Computed values

## Sr2SiSe2S2 (Ama2)
PBEsol, with HSE06's band energies results
momentum relaxation time τm of electrons: 10 fs
mobility of electrons along the most favourable axis, calculated with full matrix elements: 28 cm²/(V s)
magnitude of the thermoelectric power α for electron doping of 10¹⁸ cm⁻³ within that model: 450 uV/K
HSE06 electron DOS effective mass: 0.73 m₀
relative contribution of acoustic modes to the resistivity of holes, to the nearest 5%: 5 %
hole momentum relaxation time: 7 fs

## tetrapalladium sulfide (P4̄2₁c)
isotropic Eliashberg theory in r²SCAN results
r2SCAN superconducting transition temperature from isotropic Eliashberg theory including any spin-orbit correction: 0.1 K

## InCu₃O₆ (Cmmm)
r2SCAN results
bulk modulus: 190 GPa

## Ti₃MgN₄ (R3̄m), spin-orbit: if heavy
isotropic Eliashberg theory in r²SCAN results
r2SCAN superconducting transition temperature from isotropic Eliashberg theory including any spin-orbit correction: 7.8 K

## InGeS (R3̄m)
r²SCAN+rVV10 results
density ρ: 4.81 g/cm³
formation energy ΔEcp relative to the most competing phases: 22 meV atom⁻¹
crystal binding energy relative to isolated atoms: 3.72 eV atom⁻¹

## Mn3Sn (Fm-3m)
r2SCAN results
density ρ: 7.20 g/cm³
formation energy ΔEcp relative to the most competing phases: 39 meV atom⁻¹
crystal binding energy relative to isolated atoms: 3.25 eV atom⁻¹
electronic density of states at the Fermi level N(EF): 0.75 per eV per atom

## Ag₂SiP₂ (I4̄2d)
HSE06 results
calculated smallest direct gap: 1.11 eV

## Hf₂CrO₆ (P1̄)
r²SCAN+U results
formation energy: -3.2 eV atom⁻¹

## Bi2GeTe4 (R-3m)
HSE06+D3 results
calculated bandgap energy: 0.8 eV
measured: band gap 0.2 eV (0 K)

## yttrium calcium oxyborate (Cm)
r2SCAN results
phonon thermal conductivity κph in the direction where it is highest, from the Boltzmann equation with r2SCAN at 300 K: 2.22 W/mK

## dolomite-type MgCd(CO3)2 (R-3)
r²SCAN+rVV10 results
shear modulus G: 53 GPa
E-modulus: 139 GPa

## ZnCo₄Ti₃ (R3̄m)
G0W0 from r²SCAN results
G0W0 electron lifetime at 2 eV: 7.8 fs
G0W0 electron inelastic mean free path at 2 eV: 1.2 nm
G0W0 electron inelastic mean free path at 5 eV: 0.9 nm
G0W0 hole lifetime at 2 eV: 8.0 fs
G0W0 hole inelastic mean free path at 2 eV: 0.96 nm